r²SCAN with spin–orbit coupling predicts that MnPt₆Al (P4/mmm, #123) has a magnetic anisotropy constant of -0.40 MJ/m³, a magnetic anisotropy energy of -0.30 meV per magnetic atom and a spin magnetisation of 0.46 T.
r²SCAN+rVV10 gives Ga2PaBr6 (R-3) a formation energy of -1.14 eV per atom.